Calculated properties

We ran r2SCAN+rVV10//rev-vdW-DF2 on H on NbSi2(10-12), Si-terminated and precovered with 11.7 Si adatoms/nm² (slab area 1.53 × 10⁻¹⁴ cm² per cell) (remark: the same calculation in rev-vdW-DF2 missed its lab check on clean surfaces; the layer has a lower arrangement that the search missed) and found that its formation energy relative to H2(g) is -0.73 eV and its shift in adsorption energy vs. the clean surface (positive if weaker) is -0.18 eV. When dmap adsorbed on Al-terminated θ-CuAl2(001) precovered with 10.9 O per nm² (1.83 nm² cell, dmap: 1-dimethylamino-2-propoxide) is calculated with rev-vdW-DF2 (remark: the surface itself rearranges; the layer has a lower arrangement that the search missed), the smallest bond length between O of the adsorbate and Al of the surface is 1.89 angstrom, the smallest bond length between N of the adsorbate and Al of the surface is 2.18 angstrom, the internal C-C bond length of the adsorbate is 1.52 angstrom, the C–O bond distance in the adsorbate is 1.46 angstrom and the C–N bond distance in the adsorbate is 1.49 angstrom. When L1₂ Al3Sc Σ3 (112)[1-10] symmetric tilt grain boundary with Ni replacing Sc (0.61 solute atoms/nm²) is calculated with PBEsol + Landauer transport (remark: the same calculation in r2SCAN missed its lab check on pure metals' clean boundaries; may not be converged), the solute-induced increase in specific grain boundary resistance is 0.14 fΩ m², the specific resistance is 1.87 fΩ m², the mean electron reflectance is 51.4 % and the ballistic Landauer conductance per unit area is 0.2745 ×10¹⁵ S/m². We ran r2SCAN on HSE06 geometries on the Y_{Zr}-La_{Zr} associate in HfZrO4 (hafnium zirconate) [Pc, No. 7] (polar orthorhombic phase, Hf and Zr in alternate (001) planes, charge -1, spin 1/2, about C1 symmetry, nucleus: O with 1 Zr at 2.12 Å, 2 Hf at 2.13 to 2.24 Å and 1 La at 2.44 Å, 4.64 Å from the atom with the most spin) (remark: this charge is never the stable one; in a test radical the isotropic part was over 25% off the all-electron value) and found that its ¹⁷O hyperfine coupling (Axx + Ayy + Azz)/3 is -5.02 MHz and its electron–nuclear dipolar coupling constant T for ¹⁷O (A∥ = A_iso + 2T) is -4.15 MHz. When polar orthorhombic (Pca21) ZrO2 with Sn on 6.25% of the cation sites (single-domain (001) epitaxial film at +2% in-plane biaxial strain, single Zr30Sn2O64 SQS, 1 ∥ long axis, 3 ∥ polarization defined relative to the fluorite phase) is calculated with DFT-r2SCAN (remark: not checked against measurements), the elastic stiffness C11 is 174 GPa, the elastic stiffness C22 is 348 GPa, the elastic stiffness C33 is 342 GPa, the elastic stiffness C23 is 105 GPa, the elastic stiffness C13 is 42 GPa and the elastic stiffness C12 is 45 GPa. When adsorbed HCHO on Me-amd-precovered (3.1 nm⁻²) Ru(0001) (1.59 nm² cell, Me-amd: N,N'-dimethylacetamidinate) is calculated with rev-vdW-DF2 (remark: this method missed its lab check on clean surfaces), the E_ads (negative if bound) is -1.18 eV. When H atom transfer from adsorbed C2H5 to the Al-terminated Ni2Al3(10-11) surface, leaving C2H4* is calculated with harmonic transition-state theory on optB88-vdW//rev-vdW-DF2 (remark: the same calculation in rev-vdW-DF2 missed its lab check on barriers), the 200 °C forward rate constant, log10(k/s⁻¹) is 1.1, the 300 °C forward rate constant, log10(k/s⁻¹) is 3.2, the 400 °C forward rate constant, log10(k/s⁻¹) is 4.6 and the common logarithm of the rate constant of the back reaction in s⁻¹ per site, at 300 °C and unit coverages is 0.4. When an O atom (bonded to 2 Si at 1.60 to 1.61 Å with an angle of 130°; 5.0 Å from the defect's centre; 1.5 Å into the amorphous SiO2 from the interface) at an O vacancy (charge 0; 5.1 Å into the amorphous SiO2 from the interface) in a stack of SiO2 on Si3N4 is calculated with r2SCAN ΔSCF on HSE06 geometries (remark: atoms' shifts narrowly missed their lab check; one small model of the interface), the O 1s core-level shift (CLS) referenced to the same atom in the defect-free cell is -0.07 eV. When the Nb_{Si} defect in 4H-carborundum (ground-state configuration in each charge state) is calculated with DFT-HSE06 (remark: not checked against measurements), the variation in defect formation energy with Fermi level at the top of the valence band, charge state -1, isotropic volume change of -1.5% is 210 meV, the variation in defect formation energy with Fermi level at the top of the valence band, charge state -1, isotropic volume change of +1.5% is -206 meV, the E_form(ε_biax = -2%) − E_form(ε_biax = 0), (001) plane, q = -1, EF = EV is 598 meV, the E_form(ε_biax = +2%) − E_form(ε_biax = 0), (001) plane, q = -1, EF = EV is -758 meV, the ΔE_form (-1% strain, uniaxial stress ∥ [100], q = -1, EF at VBM, most stable orientation) is 62 meV and the ΔE_form (+1% strain, uniaxial stress ∥ [100], q = -1, EF at VBM, most stable orientation) is -173 meV. When the initial complex formed between MoOCl3 and H2O2 in the gas phase before protolytic cleavage to MoO(OOH)Cl2 and HCl (multiplicity = 2) is calculated with ωB97X-D3(BJ), the H-Cl bond distance (bond that forms during the reaction) is 2.18 angstrom and the Mayer bond index of the H-Cl bond that the reaction creates is 0.10. When interstitial Cd diffusion in tetragonal TiAlN2 [I41/amd, No. 141] (atomically ordered alloy) is calculated with optB86b-vdW on r2SCAN geometries (remark: not checked against measurements; a lower, disordered structure isn't counted), the Em along [100] is 2.02 eV, the migration barrier in all three dimensions is 2.39 eV and the transition-state solution energy of Cd, highest saddle, vs. elemental bulk Cd is 14.03 eV. We ran PBEsol on HSE06 geometries on the O_{N}-Hf_{Al} associate in AlN (aluminium nitride) (charge -1, spin 1/2, about Cs symmetry, nucleus: Al with 4 N at 1.86 to 1.90 Å, 3.32 Å from the atom with the most spin, mean of 2 alike) (remark: the isotropic part lacks core polarization) and found that its ²⁷Al isotropic hyperfine coupling constant is 28.7 MHz and its axial part b of the aluminum-27 hyperfine interaction (A∥ = A_iso + 2b) is 1.51 MHz. When SiH2I2 on silicon-terminated tetragonal WSi2(112) with a pre-existing CH coverage of 6.4 per nm² (slab area 1.24 × 10⁻¹⁴ cm² per cell) is calculated with rev-vdW-DF2 (remark: the surface itself rearranges), the r_max(I–Si), adsorbate-internal bonds is 2.47 angstrom and the Si–H bond distance in the adsorbate is 1.49 angstrom. We ran DD-PBE0 on HSE06 geometries on the Sr_{La}-N_{O} associate in A-type lanthanum sesquioxide (charge +3, spin 1/2, on the O site with 4 La at a mean 2.39 Å, about C1 symmetry, nucleus: Sr with 7 O at 2.42 to 2.86 Å and 1 N at 2.66 Å, part of the defect, 2.66 Å from the atom with the most spin) (remark: the sign means little, as η is near 1) and found that its ⁸⁷Sr quadrupolar coupling constant CQ is 25.5 MHz. When the S_{O}-La_{Hf} associate in m-hafnium(IV) oxide (charge 0, spin 1/2, on the O site with 3 Hf at a mean 2.08 Å, about C1 symmetry, nucleus: O with 3 Hf at 2.09 to 2.23 Å and 1 La at 2.42 Å, 3.01 Å from the atom with the most spin) is calculated with PBEsol on HSE06 geometries (remark: this charge is never the stable one), the ¹⁷O hyperfine coupling (Axx + Ayy + Azz)/3 is -5.22 MHz, the electron–nuclear dipolar coupling constant T for ¹⁷O (A∥ = A_iso + 2T) is -4.23 MHz, the quadrupolar coupling constant χ of oxygen-17 is 0.80 MHz and the spin density integrated over the atom's Voronoi cell is 0.030 electrons. When gaseous NbHEt4⁺ (doublet, rearranged, cation of: tetraethylhydridoniobium) is calculated with ωB97X-D3(BJ), the zero-point energy EZP is 7.384 eV.